Computed values

Task: estimate the r²SCAN result for SrPd2Pb2 (P4/nmm).
Answer: volumetric mass density 9.458 g cm⁻³, mean nearest-neighbor separation 2.903 angstrom, lattice parameter along the a axis 4.780 angstrom, c 10.99 angstrom and mean first-shell distance ⟨R⟩ for the Pb site 2.760 angstrom

Q: What does SCAN+rVV10 give for C16H12N8Te2 (P-1)?
A: The calculated E$_g$ (direct) is 2.047 eV.